We ran r2SCAN+rVV10 on monolayer PdSe2 on Sb(01-12) and found that its unrelaxed work of adhesion is 0.358 J/m^2, its interlayer distance is 3.165 Å, its contact work function is 4.251 eV and its vacuum level (VL) shift due to the added sheet is 0.275 eV.